DFT results

We ran PBEsol on a (0001)-oriented film of Ti6Bi2N (approximately 14 Å thick, indexed in the ordered unit cell, with As on the outermost Bi sites) and found that its work function Φ is 4.0 eV.
We ran r2SCAN on Nb-site Pb in NbRh [P4/mmm] (site fraction 1/16) and found that its mean density of states in a window of roughly ±0.4 eV centred on E_F is 0.779 states/eV per atom.
We ran PBEsol on a neutral Ca-site vacancy (next to 6 Ge) in CaInGe [P63/mmc] (36-atom supercell) and found that its mean density of states in a window of roughly ±0.4 eV centred on E_F is 0.182 states/eV per atom.
When a neutral Te-site vacancy (site 3 of 4) in W2TiMoTe8 [P1] (24-atom supercell) is calculated with r2SCAN+rVV10, the mean radial shift ⟨Δr⟩ of the defect's first neighbours (negative if inward) is -0.323 angstrom and the max. displacement of host atoms is 0.400 angstrom.
We ran PBEsol on CrAl12 [Im-3] and found that its cell volume per atom is 16 Å³/atom.
We ran HISS on the (100) surface of RbMgBi [P4/nmm] (12.4 Å film) and found that its theoretical band-gap energy is 1.0 eV.
We ran rVV10 on a neutral S-site vacancy (site 1 of 4) in WMo2SnS8 [P-6m2] (48-atom supercell, referenced to the pure elements) and found that its defect formation energy is 3.7 eV.
When the (11-20) facet of Rb2O (rubidium oxide) [R-3m] (d_slab = 4.2 Å) is calculated with MGGAC (remark: doubtful: the cells may differ in a second way, such as a distortion that only some of them made, so their differences needn't come from the stated change), the E_vac − E_VBM is 1.6 eV.
When a neutral Sr vacancy in SrGd2Al2O7 [I4/mmm] (48-atom cell, from the pure elements) is calculated with r2SCAN, the defect formation energy is 9.4 eV.
We ran PBEsol on the (010) surface of Ba2SrAg [Pnma] (16.6 Å film) and found that its γ_surf is 0.4 J/m².
When Zr2RuPtGe2 [Pmc21] is calculated with r2SCAN, the mean bond length at the Pt site for 4-fold coordination is 2.572 angstrom.
We ran r2SCAN on Ca2ScAgTe4 [P2/m] and found that its cell volume per atom is 30 Å³/atom.
We ran PBEsol on the (11-20) facet of GdCuO2 [R-3m] (d_slab = 7.2 Å) and found that its γ_surf is 0.9 J/m².
We ran LDA on a neutral O-site vacancy (site 3 of 4) in SnZrGe2O7 [C2] (33-atom supercell) and found that its theoretical largest E_g near the Fermi energy is 2.546 eV and its theoretical electronic gap between occupied and empty levels is 2.546 eV.
When Hf-site Zn in 1T-hafnium disulfide [P-3m1] (site fraction 1/9) is calculated with r2SCAN+D3(BJ), the lattice constant a is 3.627 angstrom, the c lattice constant is 5.710 angstrom, the average of the 6 shortest interatomic distances from the doping site is 2.536 angstrom and the relative change in volume per atom is -3.001 %.
When the (101) facet of Zr2Sn [I4/mcm] (d_slab = 4.4 Å) is calculated with HSE06, the theoretical band-gap energy is 0.0 eV.
We ran r2SCAN on Ni-site Ga in L12 MnNi3 (site fraction 1/24) and found that its lattice constant a is 3.560 angstrom, its average of the 12 shortest interatomic distances from the doping site is 2.544 angstrom and its relative change in volume per atom is 0.986 %.
We ran PBEsol on Sn-site Pb (site 5 of 5) in Sn5Ge8C [Cm] (site fraction 1/15) and found that its mean density of states in a window of roughly ±0.4 eV centred on E_F is 0.124 states/eV per atom.
We ran PBEsol+DMFT on Co-site Ni in CoAgCu6 [P4/mmm] (site fraction 1/4) and found that its maximum long-time d-shell magnetic moment in the paramagnetic phase is 1.200 Bohr magnetons and its largest instantaneous d-shell magnetic moment is 1.658 Bohr magnetons.
When the (010) surface of TiNb2Mo3 [Cmm2] (6.8 Å film) is calculated with r2SCAN, the γ_surf is 2.6 J/m².
When a neutral Al-site vacancy (site 2 of 2) in InGaAlAs3 [C2] (36-atom supercell) is calculated with r2SCAN+D3(BJ), the theoretical largest E_g near the Fermi energy is 0.951 eV and the theoretical electronic gap between occupied and empty levels is 0.000 eV.
We ran r2SCAN on BaRuIn3 [Pm-3m] and found that its mean density of states in a window of roughly ±0.4 eV centred on E_F is 0.506 states/eV per atom.
We ran r2SCAN+SOC on Ta4W3 [I4/mmm] and found that its mean density of states in a window of roughly ±0.4 eV centred on E_F is 0.831 states/eV per atom.
When Ta substituting for Al in purple plague (AuAl2) [Fm-3m] (1 in 32) is calculated with LDA (remark: doubtful), the mean density of states in a window of roughly ±0.4 eV centred on E_F is 0.342 states/eV per atom.